Calculated properties

Sr2CaAlO4F (Fmmm, no. 69) by hybrid DFT (HSE06) → theoretical energy gap 6.11 eV
Sc3CO2 (Immm, no. 71), (010) surface by DFT (r2SCAN) → surface energy γ 1.35 J/m2
Ho2Ni2Pb (Cmmm, no. 65), (010) surface by RPA, on RPBE's structures → ΔE_ads of CO at the RPA level -1.75 eV
K2Cu2SnTe4 (Fmm2, no. 42) by an optimally tuned hybrid (PBE-based) → tuned SR EXX fraction 32.2 %, position variance ⟨r²⟩ − ⟨r⟩² of the tuning Wannier function 2.92 Å²
xenotime-type lutetium arsenate by DFT (r2SCAN) → E_form -2.58 eV/atom
GaCrO3 (C2/c, no. 15) by r2SCAN+U → density ρ 5.35 g/cm3, energy above the lowest-energy combination of other phases 1 meV per atom
Pt2As2O (Cm) by DFT (r2SCAN) → atomic volume 18.0 Å^3/atom
RbZnCl3 (P2_1, no. 4) by DFT (r2SCAN) → shear modulus 4 GPa, Young modulus 11 GPa